Calculated properties

Within one-shot HSE06 on r2SCAN+rVV10 orbitals and geometries, an isolated slab with 6 metal-atom layers built from bulk ferroelectric Pca21 HfO2 in the (010) orientation (polar axis: c, adsorbates: none) (remark: not checked against measurements; the k-mesh can miss a band edge) is found to have an ionisation energy (mean of both faces) of 8.18 eV, an electron affinity (mean of both faces) of 2.68 eV and a theoretical band gap (counting any surface states) of 5.5 eV.